Computed values

We ran PBEsol on Ga$_{3}$Al$_{2}$N$_{3}$P$_{2}$ in R3m, #160 and found that its N(E) within ~0.2 eV of E$_{F}$ is 0.080 states/eV per atom.
We ran WC on Mg$_{2}$CoSn in P6$_{3}$/mmc, #194 (+2% axial strain in the [11-20] direction) and found that its N(E) within ~0.2 eV of E$_{F}$ is 0.592 states/eV per atom.
We ran r2SCAN+rVV10+SOC on Mo$_{4}$W$_{5}$ in P-3m1, #164 (under +1.5% shear between [1-100] and [0001]) and found that its N(E) within ~0.2 eV of E$_{F}$ is 0.468 states/eV per atom, its strain energy is 1.654 meV per atom and its tangential stress is 2.293 GPa.
When ScZrNi$_{2}$ in Fm-3m, #225 (in the unit cell of ScZrRu$_{2}$) is calculated with LDA, the N(E) within ~0.2 eV of E$_{F}$ is 0.896 states/eV per atom, the average electron speed at the Fermi level is 3.747 10⁵ m/s and the maximum spin magnetic moment on a single atom is 0.000 μ_B.
We ran vdW-DF-cx on MgAuZn$_{2}$ in P4/mmm, #123 and found that its N(E) within ~0.2 eV of E$_{F}$ is 0.289 states/eV per atom and its average electron speed at the Fermi level is 11.96 10⁵ m/s.
We ran rev-vdW-DF2 on Li$_{2}$RhSb in F-43m, #216 and found that its N(E) within ~0.2 eV of E$_{F}$ is 0.540 states/eV per atom, its average electron speed at the Fermi level is 5.922 10⁵ m/s, its Hill shear modulus is 25.64 GPa, its VRH Young's modulus is 69.41 GPa, its elastic constant C$_{11}$ is 88.79 GPa and its elastic constant C$_{12}$ is 74.22 GPa.
We ran r2SCAN on HfZrB$_{4}$ in P6/mmm, #191 and found that its N(E) within ~0.2 eV of E$_{F}$ is 0.104 states/eV per atom, its orientationally averaged unscreened plasma frequency is 4.608 eV, its bare in-plane plasma frequency ω$_{p}$,ab is 4.743 eV, its Drude ħω_p (c-axis component) is 4.326 eV, its (ρλ)_avg over directions is 22.65 10⁻¹⁶ Ω m² and its basal-plane ρλ is 21.31 10⁻¹⁶ Ω m².
When Co4Al3Si in P4/mmm is calculated with LDA, the N(E) within ~0.2 eV of E$_{F}$ is 0.642 states/eV per atom, the spin polarisation of the electronic states near the Fermi level is 5.82 % and the maximum spin magnetic moment on a single atom is 0.315 μ_B.
When CdSnS2 in P4/mmm is calculated with MS-PBEl, the N(E) within ~0.2 eV of E$_{F}$ is 0.164 states/eV per atom and the average electron speed at the Fermi level is 6.762 10⁵ m/s.
When SrAg2Al in R3m is calculated with vdW-DF-cx, the N(E) within ~0.2 eV of E$_{F}$ is 0.556 states/eV per atom and the average electron speed at the Fermi level is 6.353 10⁵ m/s.
When YNi$_{4}$Sn in Cmmm, #65 is calculated with LDA, the N(E) within ~0.2 eV of E$_{F}$ is 0.760 states/eV per atom.
We ran r2SCAN on Sc$_{2}$HfInC in P4/mmm, #123 (ε = +1.5% along [110], all other strain components zero) and found that its N(E) within ~0.2 eV of E$_{F}$ is 0.397 states/eV per atom, its strain energy is 2.929 meV per atom and its longitudinal stress in uniaxial tension (+) or compression (−) is 3.309 GPa.
We ran HSE12s on Pt2Mo-type VNi$_{2}$ in Immm, #71 ((010) biaxial strain, ε = -0.8%) and found that its N(E) within ~0.2 eV of E$_{F}$ is 0.593 states/eV per atom, its average electron speed at the Fermi level is 5.179 10⁵ m/s, its strain energy is 0.983 meV per atom and its average in-plane stress (σ$_{xx}$ + σ$_{yy}$)/2 (tensile > 0) is -1.877 GPa.
We ran LDA+SOC on MnCo$_{4}$Tl$_{2}$In in Pmmm, #47 and found that its N(E) within ~0.2 eV of E$_{F}$ is 0.880 states/eV per atom, its maximum spin magnetic moment on a single atom is 3.054 μ_B and its magnitude of the largest atomic orbital magnetic moment is 0.027 μ_B.
We ran r2SCAN+rVV10 on Co$_{2}$N in Pnnm, #58 ((001) biaxial strain, ε = +2.4%) and found that its N(E) within ~0.2 eV of E$_{F}$ is 0.806 states/eV per atom, its strain energy is 12.76 meV per atom and its average in-plane stress (σ$_{xx}$ + σ$_{yy}$)/2 (tensile > 0) is 9.406 GPa.
When Pt$_{3}$Pd in I4/mmm, #139 (+3% biaxial (001) strain at constant perpendicular cell length) is calculated with AM05, the N(E) within ~0.2 eV of E$_{F}$ is 1.921 states/eV per atom, the average electron speed at the Fermi level is 2.879 10⁵ m/s, the strain energy is 41.94 meV per atom and the average in-plane stress (σ$_{xx}$ + σ$_{yy}$)/2 (tensile > 0) is 14.16 GPa.
When Mg3YPd4 in P4/mmm is calculated with MS2, the N(E) within ~0.2 eV of E$_{F}$ is 0.369 states/eV per atom.
When LaCoNiP$_{2}$ in I-4m2, #119 ((001) biaxial strain, ε = +1%) is calculated with LDA, the N(E) within ~0.2 eV of E$_{F}$ is 1.050 states/eV per atom, the spin polarisation of the electronic states near the Fermi level is -14.61 % and the maximum spin magnetic moment on a single atom is 0.364 μ_B.
When La$_{3}$AlO in Pm-3m, #221 (under +3.38% shear between [110] and [001]) is calculated with PBEsol, the N(E) within ~0.2 eV of E$_{F}$ is 0.628 states/eV per atom, the strain energy is 2.794 meV per atom and the tangential stress is 1.146 GPa.
We ran LDA on MgYAuGa in F-43m (+1% uniaxial strain along [110]) (remark: doubtful) and found that its N(E) within ~0.2 eV of E$_{F}$ is 0.327 states/eV per atom and its average electron speed at the Fermi level is 8.354 10⁵ m/s.
We ran r2SCAN on Mg2IrPtCu4 in I4/mmm and found that its N(E) within ~0.2 eV of E$_{F}$ is 0.299 states/eV per atom.
We ran r2SCAN+rVV10 on TiSnO in P3m1 and found that its N(E) within ~0.2 eV of E$_{F}$ is 0.431 states/eV per atom and its average electron speed at the Fermi level is 4.487 10⁵ m/s.
When LiBaTlSb$_{2}$ in I-4m2, #119 (in the unit cell of LiBaInSb$_{2}$) is calculated with r2SCAN, the N(E) within ~0.2 eV of E$_{F}$ is 0.083 states/eV per atom.
We ran r2SCAN on Ca2RuZnO6 in I4/m (on the lattice of Sr2RuZnO6) and found that its N(E) within ~0.2 eV of E$_{F}$ is 0.340 states/eV per atom, its spin polarisation of the electronic states near the Fermi level is 100 % and its maximum spin magnetic moment on a single atom is 1.251 μ_B.